Within r²SCAN, Fe2MnGa [I4/mmm] is found to have a density of electronic states at ε$_F$ of 0.84 per eV per atom.
Within r²SCAN, Ni$_{14}$CoMg [Amm2] is found to have a density of electronic states at ε$_F$ of 1.10 per eV per atom.